Computed values

When a parallel bilayer of PtS2 on H-MoTe2 sliding from AbA BcA to AbA CaB stacking (sites lettered from the bottom, anions in capitals, strained to a common lattice) is calculated with r²SCAN+rVV10 (remark: not checked against measurements), the lattice parameter is 3.532 Å, the biaxial strain of the H-MoTe2 layer is -0.13 %, the biaxial strain in the PtS2 layer is 0.12 %, the change in the electrostatic potential offset (upper vacuum plateau minus lower) is 180.6 mV, the switchable 2D polarization (half the absolute change in out-of-plane dipole moment per unit area) is 0.799 pC/m and the interlayer binding energy (in AbA BcA stacking) is 21.52 meV/Å².
When WS2 with 4 layers in the bottom-to-top sequence AbA, CaC, AcA, CbC (sites lettered from the bottom, anions in capitals) is calculated with DFT-LDA (remark: not checked against measurements), the a (fixed at the monolayer value) is 3.131 Å, the potential step ΔV (upper minus lower vacuum) is 0.0 mV and the vertical 2D polarization (up is positive) is 0.000 pC/m.
When a parallel-oriented MoS2 bilayer during a lateral shift of its top layer from AbA BcB to AbA CaC stacking (at -2% biaxial strain, sites lettered from the bottom, anions in capitals) is calculated with rev-vdW-DF2 (remark: not checked against measurements), the in-plane lattice constant held at that of the equally strained single layer is 3.100 Å, the change in the electrostatic potential offset (upper vacuum plateau minus lower) is 111.4 mV, the switchable 2D polarization (half the absolute change in out-of-plane dipole moment per unit area) is 0.493 pC/m, the 2D elastic tensor component C11 of one layer is 159.7 N/m and the 2D elastic tensor component C12 of one layer is 36.1 N/m.
When a stack of α-In2Se3-type Ga2Se3 (fourfold side down), α-In2Se3-type Ga2Se3 (fourfold side up) and α-In2Se3-type Ga2Se3 (fourfold side down) (bottom to top) in AbBcA BaCcB CaAbC stacking (sites lettered from the bottom, anions in capitals) is calculated with optB86b-vdW (remark: not checked against measurements), the a (fixed at the monolayer value) is 3.800 Å, the Eb per interface is 19.71 meV/Å^2, the potential step ΔV (upper minus lower vacuum) is -1090.0 mV and the vertical 2D polarization (up is positive) is -9.651 pC/m.
When a 5-layer stack of WSe2 in AbA CaC AbA BcB CaC stacking (sites lettered from the bottom, anions in capitals) is calculated with rev-vdW-DF2 (remark: not checked against measurements), the a (fixed at the monolayer value) is 3.299 Å, the Eb per interface is 22.47 meV/Å^2, the potential step ΔV (upper minus lower vacuum) is -106.6 mV and the vertical 2D polarization (up is positive) is -0.944 pC/m.
When a 4-layer stack of BN in Ab Bc Ca Bc stacking (sites lettered from the bottom, anions in capitals) is calculated with optB86b-vdW (remark: not checked against measurements), the a (fixed at the monolayer value) is 2.510 Å, the Eb per interface is 25.32 meV/Å^2, the potential step ΔV (upper minus lower vacuum) is 145.8 mV and the vertical 2D polarization (up is positive) is 1.291 pC/m.
When a stack of MoS2, WS2 and MoS2 (bottom to top) in AbA CaC AcA stacking (sites lettered from the bottom, anions in capitals, strained to a common lattice) is calculated with r²SCAN+rVV10 (remark: not checked against measurements), the lattice parameter is 3.172 Å, the biaxial strain in the MoS2 layer is 0.02 %, the biaxial strain in the WS2 layer is -0.04 %, the Eb per interface is 22.08 meV/Å^2, the potential step ΔV (upper minus lower vacuum) is 55.6 mV and the vertical 2D polarization (up is positive) is 0.492 pC/m.
When a bilayer of α-In2Se3-type In2S3 (fourfold side down) sliding from AbBcA BcCaB to AbBcA CaAbC stacking (sites lettered from the bottom, anions in capitals) is calculated with optB86b-vdW (remark: not checked against measurements; a layer's own planes slip at some shifts, so it may keep its form only by symmetry), the a (fixed at the monolayer value) is 3.882 Å.
When a 5-layer stack of H-MoTe2 in AbA BcB AbA BcB AbA stacking (sites lettered from the bottom, anions in capitals) is calculated with r²SCAN+rVV10, the a (fixed at the monolayer value) is 3.536 Å.
When a 6-layer stack of InSe in AbbA BccB CaaC AbbA BccB CaaC stacking (sites lettered from the bottom, anions in capitals) is calculated with optB86b-vdW (remark: not checked against measurements), the a (fixed at the monolayer value) is 4.022 Å, the Eb per interface is 18.84 meV/Å^2, the potential step ΔV (upper minus lower vacuum) is -31.3 mV and the vertical 2D polarization (up is positive) is -0.277 pC/m.
We ran optB86b-vdW on a HfS2 bilayer with antiparallel layers shifting laterally from AbC AcB to AbC BaC stacking order (sites lettered from the bottom, anions in capitals) (remark: not checked against measurements) and found that its a (fixed at the monolayer value) is 3.612 Å, its change in the electrostatic potential offset (upper vacuum plateau minus lower) is -92.6 mV, its switchable 2D polarization (half the absolute change in out-of-plane dipole moment per unit area) is 0.410 pC/m, its 2D elastic tensor component C11 of one layer is 84.6 N/m and its 2D elastic tensor component C12 of one layer is 14.8 N/m.
When an antiparallel bilayer of MgCl2 on H-MoTe2 sliding from AbA BaC to AbA CbA stacking (sites lettered from the bottom, anions in capitals, strained to a common lattice) is calculated with r²SCAN+rVV10 (remark: not checked against measurements), the lattice parameter is 3.562 Å, the biaxial strain of the H-MoTe2 layer is 0.72 %, the biaxial strain in the MgCl2 layer is -1.41 %, the change in the electrostatic potential offset (upper vacuum plateau minus lower) is 23.1 mV, the switchable 2D polarization (half the absolute change in out-of-plane dipole moment per unit area) is 0.102 pC/m and the binding energy between AbA BaC-stacked layers is 14.11 meV/Å^2.